With PBE, we obtain for monoclinic MgZn$_2$O$_3$ [Cm] an a-axis lattice constant of 10.85 Å, a unit-cell edge length b of 3.276 Å and a c lattice constant of 9.193 Å. Calculations on a Ge$_{P}$ center in tetragonal InAlP$_2$ [P$\bar{4}$m2] (6.25% Ge doping) with PBE yield an a-axis lattice constant of 4.049 Å, a c lattice constant of 5.765 Å, an average bond length at the dopant site (4 nearest neighbors) of 2.539 Å and a change in average atomic volume of 0.959 %. With PBEsol+D3(BJ), we obtain for N substituting for As (site 5 of 6) in In7GaAs8 [Pmm2] (1 in 16) a calculated gap between the highest occupied and lowest unoccupied levels of 0.000 eV. With PBE+D3(BJ), we obtain for the (11-20) surface of In2AsSb [P3m1] (4.4 Å film) an ionization energy of 5.15 eV. Calculations on the (010) surface of RbAgHfTe3 [P21/m] (4.2 Å film) with PW91 yield a CBM depth below vacuum of 3.63 eV. With PBEsol, we obtain for a V$_{S}^{0}$ center (site 3 of 3) in a sheet of Pt$_4$SeS$_7$ (periodic cell with 36 atoms) (remark: doubtful) a CBM depth below vacuum of 5.22 eV. Calculations on a Cu$_{i}^{0}$ center in rhombohedral PtCuAl$_4$ [R$\bar{3}$m] (periodic cell with 24 atoms) with r2SCAN yield a maximum atomic displacement in the host lattice of 0.080 Å. Calculations on Bi substituting for Se in TaNbSe2Te2 [P-6m2] (1 in 8) with r2SCAN+rVV10 (remark: doubtful: it includes the strain energy of another functional's geometry) yield a substitution energy of 2.31 eV. Calculations on monoclinic Y$_6$ScGaN$_8$ [C2/m] with PBE yield a calculated largest spacing between adjacent energy levels near the Fermi level of 0.363 eV and a calculated gap between the highest occupied and lowest unoccupied levels of 0.363 eV. Calculations on the (100) surface of B19 WIr (slab thickness = 13.3 Å) with PBEsol yield a vacuum work function of 5.10 eV. With PW91, we obtain for the (100) surface of orthorhombic CsO$_3$Cl [Pmn2$_1$] (slab thickness = 6.6 Å) a CBM depth below vacuum of 0.46 eV. Calculations on GeSi2N4 [R3m] with HSE06 yield a calculated band gap E$_g$ of 3.81 eV. Calculations on the (11$\bar{2}$0) surface of rhombohedral MgZnO$_2$ [R$\bar{3}$m] (slab thickness = 7.6 Å) with HSE06 yield a calculated band gap E$_g$ of 2.30 eV. As measured, Mg0.5Zn0.5O (alloy) has a band gap of 4.5 eV (film). With PBE, we obtain for tetragonal Co$_2$HfSi$_2$ [I4/mmm] a near-Fermi-level density of states (DOS, window half-width ≈ 0.2 eV) of 0.497 states/eV per atom. With PBEsol, we obtain for the (110) surface of Heusler TiFe$_2$Sn (slab thickness = 4.2 Å) (remark: doubtful) a surface energy of 2.12 J/m2. Calculations on the (010) surface of monoclinic PbSO$_3$ [P2$_1$/m] (slab thickness = 5.3 Å) with PBEsol yield a calculated band gap E$_g$ of 3.26 eV.